Computed values

Compound & Space group & System & Functional & Remark & Result \\
\hline
Hf2TaSi2Ge & Cmmm & - & r2SCAN meta-GGA & - & electronic density of states near the Fermi level (within about 0.2 eV) 0.453 states/eV per atom \\
Ru$_4$PtRh$_3$Co$_6$ & Pm & - & SevenNet-l3i5 (machine-learned potential) & - & volume 13.0 A^3/atom \\
AuZn$_5$ & P2$_1$/m & (010) plane strained biaxially by -1.5% & r2SCAN meta-GGA & - & unit-cell edge length a 3.758 Å; lattice constant b 8.101 Å; unit cell dimension c 5.844 Å; ρ$_{calc}$ 9.836 g/cm³; average nearest-neighbour interatomic distance 2.598 Å; shortest Zn–neighbor distance in the first coordination shell 2.565 Å \\
CsAlS$_2$ & C2/c & -1.5% axial strain in the [010] direction & evGW0@r2SCAN & - & calculated min. direct gap 5.665 eV \\
Pt$_3$Ni$_2$CuAl$_6$ & Cmmm & (001) plane strained biaxially by -2.25% & LDA (VWN) & - & electronic density of states near the Fermi level (within about 0.4 eV) 0.366 states/eV per atom \\
TaTi2S2Se4 & P3m1 & - & DFT-LDA & doubtful: it includes the strain energy of another functional's geometry & formation energy -1.14 eV/atom \\
LiHf2Cl6 & P-31m & - & HISS & - & calculated energy gap 0.00 eV \\
PdAuSb$_2$ & P$\bar{3}$m1 & 2 GPa & r2SCAN meta-GGA & - & change in cell volume -1.858 % \\
In2GaBSb4 & I-42m & - & r2SCAN meta-GGA & - & volume 28.7 A^3/atom \\
LaCu2BiO2Se2 & Cmm2 & - & SevenNet-0 (machine-learned potential) & - & volume 18.0 A^3/atom \\
KBiSTe & Cm & - & DFT (PBEsol) & - & volume 32.0 A^3/atom \\
antifluorite Mg$_2$Pb & - & - & vdW-DF-cx & without LO-TO splitting & top zone-centre optical mode 248 1/cm \\
TiMoCN & R3m & - & LAK & doubtful: it includes the strain energy of another functional's geometry & formation energy -0.77 eV/atom \\
Pb$_2$AlNbO$_6$ & Fm$\bar{3}$m & - & PET-OMat-S (machine-learned potential) & without LO-TO splitting & top zone-centre optical mode 781 1/cm \\
Y$_4$SnPTe$_2$ & P2/m & - & DFT (PBEsol) & - & volume 26.9 A^3/atom \\
Hf$_3$B$_2$ & P4/mbm & - & PET-OMat-S (machine-learned potential) & - & compression modulus 155 GPa \\